barium thorium silicide (Ba2Th5Si12) (space group P6/mmm) was studied in r2SCAN+rVV10, where its formation energy equals -0.58 eV atom⁻¹.

Within VASP (PBEsol with hybrid band edges), GeO2 doped to 10^18.5 cm⁻³ with gallium, grown at 1100 °C in 10^−3 bar of hydrogen with the anion chemical potential a fraction 1 of the way from the anion-poor to the anion-rich limit, and subsequently annealed at 1025 °C (remark: hydrogen from H2 or its compound with the anion, whichever gives it the lower chemical potential) is found to have an acceptor energy level of 0.178 eV.

CsCl-type RuGa(111) was studied in r2SCAN meta-GGA, where its surface energy γ equals 2.23 J/m².

Within the learned potential PET-MAD, at its own relaxed structure and not DFT's, ScRe4Al8 (space group I4/mmm) is found to have a volume V after geometry optimisation with a machine-learned force field of 14.87 Å^3/atom, a MLFF-predicted E_form after MLFF relaxation of -0.319 eV atom⁻¹ and a machine-learned force field energy above the hull of competing phases at MLFF-optimised geometries of 76 meV per atom.